First-principles data

formula	space group	functional	result	observed
Cd1 Mg1 S1 Se1	No. 33	DFT-r2SCAN	bulk modulus B_0 55 GPa	-
chalcopyrite CuAlSe2	-	DFT-HSE06	theoretical energy gap 2.33 eV	band gap = 2.67 eV (direct)
Mo2 O7 Zn1	No. 4	DFT-r2SCAN	density 3.39 g/cm^3; formation energy ΔE_cp relative to the most competing phases 52 meV atom⁻¹; cohesive energy 5.23 eV/atom	-
La2IrO6	P21/c	DFT-r2SCAN	bulk modulus B_0 81 GPa	-
Co1 Ga3 Ge1 Y1	No. 107	r2SCAN, from the optical spectrum	Drude plasma energy ħω_p 3.44 eV	-
Cu1 Ni1 Sc1	No. 63	DFT-r2SCAN	room-temperature resistivity 20.4 μΩ·cm	-
Hf3 N5 Sc3	No. 12	phonons alone in r2SCAN, at 300 K	electron λ_mfp (300 K, r2SCAN) 7.4 nm	-
Fe3 Si2 Zr1	No. 59	DFT-r2SCAN	theoretical energy gap 0.00 eV	-